Computed values

Calculations on thermal ALD of Rh on Rh(211) from Rh(hfac)(CO)2, then O3, then H2 (doses: 10 Pa for 2 s then 100 Pa for 10 s then 100 Pa for 10 s, with 5 s purges, hfac: hexafluoroacetylacetonate) with a mean-field microkinetic model on rev-vdW-DF2 (worse than guessing on published processes) (remark: this model missed its lab check; every site acts as a step edge in the model; the precursor already loosens a ligand as it lands; the model has no sink for the precursor's carbon, so any that stays limits growth; saturation is unsure, as dense layers rebuild the surface; no growth of Rh; that may be false, as this functional puts deposition too far uphill) yield a net per-cycle Rh growth at 100 °C of 0.0062 atoms/nm².
With r²SCAN + T-matrix, we obtain for Cl_i in zinc-blende BP (F-43m, cubic) (net charge +1 e) (remark: not checked against measurements) a minimum resonant phonon-scattering frequency, sharp or broad, from the phase shifts δ(ω) of 2.8 THz.
Calculations on the reaction IrF6* + Al* → IrF5* + AlF* on Al/Ir-terminated IrAl(110) precovered with 3.9 Al per nm² (1.02 nm² cell) with optB88-vdW//rev-vdW-DF2 (remark: the same calculation in rev-vdW-DF2 missed its lab check on clean surfaces' barriers; an adsorbed state may be short-lived; it may split as it lands; the saddle is mainly another motion than the bond's breaking; further bonds break past the saddle) yield a transition-state energy relative to the separately adsorbed reactants of 0.32 eV.
With ωB97M-V with measured sublimation enthalpies and rev-vdW-DF2's formation energy of the solid, we obtain for the reaction Ni(iPr-dad)2(g) + 3/4 [AlH(CH3)2]2(g) → NiAl(s) + 1/2 Al(CH3)3(g) + 4 CH3CH(CH3)NCH2(g) + 1/2 CH3CCH(g) (iPr-dad: 1,4-diisopropyl-1,4-diazabutadiene) (remark: this method missed its lab check) a ΔH_rxn(298 K) of 0.77 eV.
With DFT-r2SCAN, we obtain for the P_Te-Cl_Te associate in ZnTe (F-43m, cubic) (charge 0, Cs symmetry, local vibrational mode: the highest of 9, mainly a stretch of Zn-P) a harmonic frequency ω of 372 cm⁻¹ and a vibrational wavenumber in the harmonic approximation using a cell with 64 sites and a single k point of 372 cm⁻¹.
With DFT-r2SCAN, we obtain for ZnSe (F-43m) with a substitutional bromine concentration of 1.4×10²¹ cm⁻³ (6.25% of the selenium sublattice) (periodic charge-neutral doping, pristine r2SCAN lattice constants, SOC not included) (remark: not checked against measurements) a number of free electrons per dopant atom of 1.
With rev-vdW-DF2//r²SCAN+rVV10, we obtain for the etch reaction NiCl2(s) + 2 Hacnac(g) → Ni(acnac)2(g) + 2 HCl(g) (acnac = 4-iminopent-2-en-2-olate) of bulk NiCl2 (R-3m) (remark: only r2SCAN+rVV10 has a lab check's verdict) a net reaction energy per atom removed of 0.77 eV.
With ωB97X-D3(BJ), we obtain for the reactant complex of the gas-phase protolysis Al(CH3CH(CH3)O)(CH3)(OH) + H2O → Al(CH3CH(CH3)O)(OH)2 + CH4 (multiplicity = 1) a ΔS with respect to the free reactants at 298 K and 1 bar of -144.7 J/(mol K) and an overall charge on the first reactant's atoms by Hirshfeld (stockholder) partitioning of -0.24 e.
Calculations on an O atom (bonded to 1 In, 2 Ga and 1 Zn; 3.30 Å from the defect) at an O vacancy with one H 3.7 Å away (charge +1; as H on metal; the missing O was bonded to 3 In and 2 Zn; the metals nearest to the vacant site are Zn at 2.2 Å, In at 2.2 Å, In at 2.3 Å, In at 2.5 Å and Zn at 2.5 Å) in a-InGaZnO (In:Ga:Zn = 2:1:3) with DFT-r2SCAN (remark: not checked against measurements; a learned potential made the glass; without the cell's charged background, about 0.2 eV higher per unit of positive charge; with the core hole its sign may differ) yield an O 1s binding energy shift without final-state effects, relative to the O average in the defect-free film of 0.72 eV and an initial-state O 1s core-level binding energy shift relative to the same atom in the defect-free structure of 0.00 eV.
With DFT-HSE06, we obtain for the Hf_Si-Hf_Si associate in alpha-quartz SiO2 (P3221, trigonal) (energetically preferred configuration in each charge state) (remark: the pair may not be bound; not checked against measurements) a lowest eigenvalue of the elastic dipole tensor in charge state 0 (positive for lattice expansion) of 5.2 eV, an intermediate eigenvalue of the elastic dipole tensor in charge state 0 (positive for lattice expansion) of 5.8 eV and a P_1 in the 0 charge state (elastic dipole principal values ordered P_1 ≥ P_2 ≥ P_3, positive for dilatation of the crystal) of 14.7 eV.
Calculations on the indium recoil atom in InP (F-43m, cubic) (PKA coordinated by 4 P, 144-atom supercell, 0 K, recoil direction [-1 -0.72 0.65], 11° from the direction to a bonded neighbor, impact parameter 0.5 Å with the P atom 2.5 Å ahead, single trajectory, PKA energy 17.2 eV) with r²SCAN molecular dynamics yield a t(E_pot,max) of 219.8 fs, a recoil atom displacement at peak potential energy of 3.71 angstrom, a d_min(In–In) reached in the cell of 2.37 angstrom, a minimum In–P pair separation r_min attained in the simulation box of 1.90 angstrom and a d_min(P–P) reached in the cell of 1.90 angstrom.
With HSE06 on r²SCAN geometries, we obtain for a Ga atom (bonded to 4 O; 2.90 Å from the defect) at interstitial H (charge -1; as H on metal; nearest metals Ga at 1.6 Å, Ga at 2.9 Å, In at 3.4 Å, In at 3.4 Å and Ga at 3.5 Å) in amorphous ternary oxide containing indium and gallium in a mole ratio of 1 to 5 (remark: such values missed their lab check; a learned potential made the glass; usually not the lowest form at this charge) a C_Q (e²qQ/h) of ⁷¹Ga of -17.5 MHz.
Calculations on AlP (F-43m) with a substitutional carbon concentration of 1.5×10²¹ cm⁻³ (6.25% of the phosphorus sublattice) (periodic charge-neutral doping, pristine r2SCAN lattice constants, SOC not included) with HSE06 on r²SCAN geometries (remark: not checked against measurements) yield a host-core-aligned shift of the valence band maximum (VBM) with doping of 0.175 eV, a spectral weight retained by the valence band edge of 98 %, a C character at the top of the valence band of 4.0 %, a CBM energy of the doped crystal relative to the pristine CBM, after alignment at the host cores of 0.116 eV, a conduction-band-edge spectral weight after doping of 98 % and a CBM weight on C of 1.9 %.
With DFT-HSE06, we obtain for Bi_Sn in rutile SnO2 (P42/mnm, tetragonal) (μ_tot(q = +1) = 0 μB, μ_tot(q = 0) = 1 μB) (remark: such barriers missed their lab check, and real ones can be far lower) a classical hole capture barrier at charge 0 from the configuration coordinate diagram of 0.57 eV.
With HSE06 at r²SCAN's lattice, we obtain for B on Ge's site next to a vacancy of Si in zinc-blende SiGe (F-43m) (an ordered alloy, charge -1, C3v symmetry, local vibrational mode: the highest of 3, 2-fold degenerate) (remark: the ground state's spin is unsure; another spin is lower in r2SCAN) a vibrational wavenumber in the harmonic approximation using a cell with 64 sites and a single k point of 696 cm⁻¹.
Calculations on an adlayer of atomic Ni on Ni/Si-terminated NiSi(010) (axes b < a < c) (1.16 nm² cell) with RPBE//rev-vdW-DF2 (remark: not checked against measurements; the surface itself rearranges) yield a mean formation energy per adsorbate at 3.5 per nm², against Ni(s) of -0.56 eV and a mean formation energy per adsorbate at 6.9 per nm², against Ni(s) of -0.39 eV.